Compound; Symmetry; Method; Result
Bi2SbTe; R-3m, rhombohedral; r2SCAN; "density 8.42 g/cm³; energy above competing phases 98 meV/atom; cohesive energy 2.37 eV/atom; states at Fermi level 0.75 per eV per atom"
LiGaSnSe4; I-4, tetragonal; an optimally tuned hybrid (PBE-based); "tuned share of exact exchange at short range 31.8 %; spread of the Wannier function that it's tuned on 2.32 Å²"
Y2OBr2; C2/m; vdW-DF3-opt2; volume 25.2 Å³ per atom
Y2Ni2In; Cmmm; PBEsol; volume 19.7 Å³ per atom